DFT results

SrLa2Fe2O7 [I4mm] by r²SCAN+U and HSE06 => largest squared electromechanical coupling factor for thickness-shear vibration 1.4 %, maximum effective transverse piezoelectric stress constant of a clamped thin film 0.99 C/m², max. energy harvesting FoM 3.3 GPa
Y3Ag2Al7 [R-3m] by r2SCAN meta-GGA => averaged Y self-IFC 109 N/m, averaged Ag self-IFC 86 N/m, averaged Al self-IFC 107 N/m
Mg5MnSb4 [P3m1] by r²SCAN+rVV10 and PBEsol+U => maximum polar LO phonon wavenumber 261 cm⁻¹
Cd5TeS4 [I-4m2] by r²SCAN+rVV10 (remark: without LO-TO splitting) => ω_max(Γ) 280 cm⁻¹
Mg2GeO4 [Imma], T/K = 600 by r2SCAN meta-GGA => cubic force at classical thermal amplitudes (% of harmonic) 20, four-phonon percentage of the total scattering rate of heat-carrying phonons 6, coherence contribution to lattice thermal conductivity in percent 9
MgAl2GeN4 [I-42m] by r2SCAN meta-GGA => rms displacement of Ge along one axis at 0 K 3.2 pm, rms displacement of Ge along one axis at 300 K 5.2 pm
MnIn2SnO6 [R3], T/K = 300 by r²SCAN+U => cubic force at classical thermal amplitudes (% of harmonic) 15, four-phonon percentage of the total scattering rate of heat-carrying phonons 5, coherence contribution to lattice thermal conductivity in percent 3
Cu3VTeS3 [R3m] by r2SCAN meta-GGA => largest squared electromechanical coupling factor for thickness-shear vibration 1.0 %, maximum effective transverse piezoelectric stress constant of a clamped thin film 0.17 C/m², max. energy harvesting FoM 0.4 GPa
HgAsP [P3m1] by r²SCAN and r²SCAN+rVV10 => optical dielectric constant 13.6, lattice contribution to the static dielectric constant 0.18, index of refraction 3.69, double refraction 0.628, optical reflectivity at photon energies below E_g 0.329, electronic polarizability 14.4 Å³ per formula unit
BaPbSi2O6 [Cmcm] by r2SCAN meta-GGA => c_v at 298 K 0.356 J/g·K
BaZnIn2Sn [I4mm] by r2SCAN meta-GGA => resistivity ρ at 300 K 32 μΩ cm
Ge2SiSe4 [P2_1/c], T/K = 300 by r²SCAN+rVV10 => cutoff frequency for 50% of the phonon heat transport 23 cm⁻¹, cutoff frequency for 90% of the phonon heat transport 54 cm⁻¹
Sc2HfS5 [Cmcm], holes by r²SCAN + SOC => Seebeck coefficient at 900 K and a carrier concentration of 1e+18 cm⁻³ 626 μV K⁻¹, Seebeck coefficient at 900 K and a carrier concentration of 1e+19 cm⁻³ 428 μV K⁻¹, Seebeck coefficient at 900 K and a carrier concentration of 1e+20 cm⁻³ 238 μV K⁻¹, Seebeck coefficient at 900 K and a carrier concentration of 1e+21 cm⁻³ 87 μV K⁻¹
MgHgSi2As4 [I-4], p-type carriers by HSE06 + SOC => Seebeck coefficient at 900 K and a carrier concentration of 1e+18 cm⁻³ 709 μV K⁻¹, Seebeck coefficient at 900 K and a carrier concentration of 1e+19 cm⁻³ 512 μV K⁻¹, Seebeck coefficient at 900 K and a carrier concentration of 1e+20 cm⁻³ 321 μV K⁻¹, Seebeck coefficient at 900 K and a carrier concentration of 1e+21 cm⁻³ 151 μV K⁻¹
LiGaO2 [Pna2_1], negative charge carriers (e⁻) by HSE06 + SOC => Seebeck coefficient at 300 K and a carrier concentration of 1e+18 cm⁻³ -381 μV K⁻¹, Seebeck coefficient at 300 K and a carrier concentration of 1e+19 cm⁻³ -193 μV K⁻¹, Seebeck coefficient at 300 K and a carrier concentration of 1e+20 cm⁻³ -58 μV K⁻¹
YScGe2O7 [C2], holes by HSE06 + SOC => largest ratio of power factor to scattering time at 300 K 10 ×10¹⁰ W/(m K² s), largest ratio of power factor to scattering time at 600 K 18 ×10¹⁰ W/(m K² s), largest ratio of power factor to scattering time at 900 K 21 ×10¹⁰ W/(m K² s)
Ag2CdSnSe2S2 [C2] by r²SCAN+rVV10 (remark: without LO-TO splitting) => ω_max(Γ) 332 cm⁻¹
orthorhombic GeS [Pnma], p-type carriers by HSE06 + SOC => Seebeck coefficient at 900 K and a carrier concentration of 1e+18 cm⁻³ 717 μV K⁻¹, Seebeck coefficient at 900 K and a carrier concentration of 1e+19 cm⁻³ 519 μV K⁻¹, Seebeck coefficient at 900 K and a carrier concentration of 1e+20 cm⁻³ 326 μV K⁻¹, Seebeck coefficient at 900 K and a carrier concentration of 1e+21 cm⁻³ 158 μV K⁻¹
SrCuCrS3 [Cmcm] by r2SCAN meta-GGA => one-dimensional rms displacement of Sr atoms at 298 K 0.100 Å, one-dimensional rms displacement of Cu atoms at 298 K 0.102 Å, one-dimensional rms displacement of Cr atoms at 298 K 0.080 Å, one-dimensional rms displacement of S atoms at 298 K 0.085 Å
Ca2VO4 [I-42d] by r²SCAN+U => one-dimensional rms displacement of Ca atoms at 298 K 0.090 Å, one-dimensional rms displacement of V atoms at 298 K 0.086 Å, one-dimensional rms displacement of O atoms at 298 K 0.098 Å
SnGeO4 [I4_1md] by r2SCAN meta-GGA => high-frequency edge of the phonon DOS 831 cm⁻¹, average phonon frequency 411 cm⁻¹, Debye characteristic temperature from the first moment of the phonon spectrum 789 K, largest gap in the phonon spectrum 13 cm⁻¹, vibrational zero-point energy 76.5 meV/atom, c_v at 298 K 0.418 J/g·K
CaTi2O4 [Cmcm], T/K = 600 by r²SCAN+U => median MFP of heat-carrying phonons 13 nm, median heat-carrier speed 4.2 km s⁻¹, median phonon scattering time for heat-carrying modes 2.8 ps
Ca2NbN3 [C2/c] by r²SCAN + SOC => S_undoped(900 K) -86 μV K⁻¹
La7Pd3 [P6_3mc] by r2SCAN meta-GGA => relative change in cell parameter a (%) for a relative volume change of 1% 0.30, percent c-axis strain at 1% volumetric strain 0.40